Calculated properties

- LuAG (LuAG), lutetium self-interstitial (Luᵢ): HSE06 (remark: further charges may be stable) transition level above valence band (+3/+2) 5.02 eV, transition level below conduction band (+3/+2) 1.62 eV, transition level above valence band (+2/+1) 6.05 eV, transition level below conduction band (+2/+1) 0.59 eV
- hafnium oxide (Pca2₁), substitutional boron impurity at the oxygen site (B_O), site 4a at 0.13 0.43 0.36: HSE06 (remark: further charges may be stable) transition level above valence band (+3/+2) 3.86 eV, transition level below conduction band (+3/+2) 2.23 eV, transition level above valence band (+2/+1) 3.89 eV, transition level below conduction band (+2/+1) 2.20 eV, transition level above valence band (+1/0) 4.10 eV, transition level below conduction band (+1/0) 1.98 eV